{"compound": "SrHgPBr", "space_group": "Pmm2", "system": "Si substituting for P, 1 in 8", "method": "DFT-PBE", "remark": "doubtful: the moment doesn't fit the electron count, so bands are partly filled on this k-mesh", "total spin magnetic moment of the cell [μB]": 0.705, "largest local spin magnetic moment μ_spin [μB]": 0.081}
{"compound": "Ga2AlP2As", "space_group": "P3m1", "method": "HSE06@PBE", "calculated direct gap Eg,dir [eV]": 2.340}